Calculated properties

moissanite-6H (carborundum), under biaxial strain of +1.2% in the (112̄0) plane by PBE0@PBE → computed smallest direct gap 4.758 eV [expt.: unstrained SiC (cubic, F-43m): smallest direct gap = 6.0 eV (300 K)]
HfCl4 in P2/c by HSE06@PBE → computed smallest direct gap 5.413 eV
LiAlAs₂O₇ in C2, #5 by PBE0@PBE → computed smallest direct gap 5.814 eV
ordered MoS₀.₅Se₁.₅ in P3̄m1, #164, under biaxial strain of -1.6% in the (0001) plane by LDA → computed smallest direct gap 1.628 eV